Sn(OH)2 (Fdd2) | r2SCAN+rVV10 | total magnetic moment per atom: 0.0 Bohr magnetons per atom
Li11Ge2Si2 (C2/m) | r2SCAN+rVV10 | total magnetic moment per atom: 0.0 Bohr magnetons per atom
calciotantite (CaTa4O11) | r²SCAN | total magnetic moment per atom: 0.0 Bohr magnetons per atom
cubic potassium aluminate | r²SCAN | total magnetic moment per atom: 0.0 Bohr magnetons per atom
ScMnPd6 (Fm-3m) | PBE | total magnetic moment per atom: 0.5 Bohr magnetons per atom
PaPS (Pca21) | r²SCAN | total magnetic moment per atom: 0.0 Bohr magnetons per atom
LaIO4 (Cc) | r2SCAN+D4 | total magnetic moment per atom: 0.0 Bohr magnetons per atom
LiSrSb (F-43m) | LDA | total magnetic moment per atom: 0.0 Bohr magnetons per atom
BaP2 (P21/c) | r2SCAN+rVV10 | total magnetic moment per atom: 0.0 Bohr magnetons per atom
Li2Ag5In (P4/mmm) | r²SCAN | total magnetic moment per atom: 0.0 Bohr magnetons per atom
BaPbBr3Cl (Pmc21) | PBE0 | total magnetic moment per atom: 0.0 Bohr magnetons per atom
BaPdGe3 (I4mm) | r²SCAN | total magnetic moment per atom: 0.0 Bohr magnetons per atom